Calculated properties

r²SCAN run on ordered Mg0.25Hg0.25Zn0.5S (space group No. 121) (remark: without LO-TO splitting) finished: top zone-centre optical mode = 375 cm⁻¹
r2SCAN+rVV10 run on PuBr3-type dysprosium trichloride (remark: without LO-TO splitting) finished: top zone-centre optical mode = 284 cm⁻¹